crystal & system & functional & remark & shortest N-Ta bond length between adsorbate and surface [Å] \\
\hline
atomic N adsorbed on bare cubic TaN(100), distorted & coverage 0.65 per nm² & RPBE & the thin slab distorts; the surface is metastable, as it has a lower form; a bond of the surface opens & 1.73 \\